- Mo(110) with one threefold-site O atom per two top-layer Mo atoms (2×1 periodicity), surface Mo atom (bonded to 2 O and 10 Mo, and to F of the adsorbate; 1.1 Å below the adsorbate-free surface's top heavy atom; one of 3 alike) beside reacted SF6 (split into F3S (on O) and 3 × F (on Mo)), 0.89 nm⁻² coverage: r²SCAN on r²SCAN+rVV10 geometries (remark: other products may be lower) atoms-in-molecules (AIM) charge on Mo in the ground state 0.86 e, Bader charge on core-ionised Mo, counting the hole's positive charge 0.39 e, CLS_max − CLS_min for Mo 3d5/2 over like atoms (initial state) 0.10 eV